DFT results

crystal	symmetry	case	theory	remark	result
sodium gallium oxide (NaGaO$_{2}$)	I$\bar{4}$2d	-2% biaxial strain in the (100) plane	r2SCAN	-	static dielectric constant 7.0
AgCu$_{5}$ intermetallic	Pmmm	-	HSE06	-	volume 13.0 Å³ per atom
HfNa$_{2}$O$_{6}$Se	R$\bar{3}$	on the lattice of Na2HfTeO6	HSE06	-	lowest optical phonon at the zone centre (negative if imaginary) 49.82 cm⁻¹
GeLiNaSe$_{4}$Zn	Pc	-	PBEsol	-	mean electronic relative permittivity 5.772; long-wavelength refractive index (mean over directions) 2.402
lead magnesium tin telluride (PbMgSnTe$_{3}$)	Imm2	-	HSE06	-	volume 31.1 Å³ per atom
Al$_{2}$AsIn$_{2}$P$_{2}$Sb	P1	-	LAK	doubtful: it includes the strain energy of another functional's geometry	energy of mixing from In4P2AsSb and Al4P2AsSb in the I-4 structure 3.443 meV/atom
C$_{2}$HfSi	Cm	-	PBEsol	doubtful	mean electronic relative permittivity 11.94; long-wavelength refractive index (mean over directions) 3.456
CaRhAg	Imma	-	r2SCAN+rVV10	-	formation energy -0.29 eV per atom
manganese aluminum fluoride (MnAlF$_{5}$)	Immm	+1.6% biaxial strain in the (100) plane	HSE06	-	calculated band gap 5.88 eV
PbSi2	P2/m	-	r2SCAN	-	volume 26.0 Å³ per atom
CaAuRuSi2	I-4m2	-	r2SCAN	-	volume 17.3 Å³ per atom
Al$_{2}$As$_{2}$BP	P3m1	-	PET-MAD-S 1.6 (machine-learned potential)	-	formation energy -0.22 eV per atom
Hg$_{2}$S$_{3}$Se$_{3}$Zn$_{4}$	P3m1	+2% uniaxial strain along [0001], other dimensions held	Stillinger-Weber (force field)	without LO-TO splitting	highest zone-center phonon 433 cm⁻¹
cadmium zinc sulfide (CdZn$_{6}$S$_{7}$)	R3m	+5.4% shear strain between [11-20] and [0001]	PBEsol	-	energy relative to the unstrained cell 4.771 meV/atom; shear stress 1.416 GPa
Pb$_{9}$SeTe$_{2}$	C2/m	-	AM05	doubtful: it includes the strain energy of another functional's geometry	formation energy -0.04 eV per atom
BaAg$_{2}$Sn$_{2}$ intermetallic	I4/mmm	-	r2SCAN+SOC	-	density of states within about 0.2 eV of the Fermi level 0.353 states/eV per atom